Simulation summary

According to r2SCAN with a full core hole, an O atom (of a hydroxyl; neighbours Ga at 1.89 Å (which has 5 O), In at 2.27 Å (6 O), Ga at 2.31 Å (5 O); H at 1.002 Å; 1.0 Å from the defect) at interstitial H (charge +1; as a hydroxyl; nearest metals Ga at 2.5 Å, Ga at 2.6 Å, Ga at 2.7 Å, In at 2.8 Å and Zn at 2.8 Å) in amorphous InGaZnO₄ quenched at 270 K/ps (smeared by 1 eV, energy axis anchored to the peak position measured for ZnO) (remark: such values missed their lab check; a learned potential made the glass) has an onset of the O K-edge absorption (where the cross-section reaches 0.25 Mb) of 533.81 eV, a centroid of the O K-edge absorption (over 528 to 548 eV) of 539.55 eV, a peak energy of the O K-edge absorption (1st of 2 peaks) of 535.4 eV and a peak energy of the O K-edge absorption (2nd of 2 peaks) of 538.9 eV.